Simulation summary

r²SCAN predicts that Bi migration by the interstitial mechanism in Ta5N6 (P63/mcm) has a Bader charge of Bi (in the lowest state) of 1.74 e, a magnetic moment of Bi (in the lowest state) of 0 μB, a relaxation volume (in the lowest state) of 20.0 Å³ and a shortest Bi-N distance (in the lowest state) of 2.19 Å.
HSE06 gives near-interface Zr_Al in an a-ZrO₂/a-Al₂O₃ stack (0.8 Å into the amorphous Al2O3 from interface 1, at a site bonded to 5 O, Fermi level at the VBM of amorphous ZrO2, against hcp Zr and fcc Al) (remark: one site in one model; includes a wider rearrangement of the stack; not converged with the cell's size; a hybrid's energy for a metal is a doubtful reference; not checked against measurements) a formation energy (charge +1) of -3.58 eV, a formation energy (charge 0) of 0.71 eV and a formation energy (charge -1) of 5.13 eV.
rev-vdW-DF2//r²SCAN+rVV10 predicts that the reaction S(g) → S(surface) on clean Ir(100) surface after uptake of 3.4 S atoms/nm² (periodic surface cell, 1.18 nm² in area) (remark: r2SCAN+rVV10 missed its lab check) has a mean reaction energy (from zero up to this coverage) of -6.02 eV.
optB88-vdW//rev-vdW-DF2 predicts that the CH₃CH(CH₃)OH adsorbate on Pt(111) (remark: the same calculation in rev-vdW-DF2 missed its lab check on binding energies) has a harmonic free energy of adsorption at 10 Pa (200 °C) of 0.41 eV, a harmonic free energy of adsorption at 10 Pa (300 °C) of 0.65 eV and a harmonic free energy of adsorption at 10 Pa (400 °C) of 0.90 eV.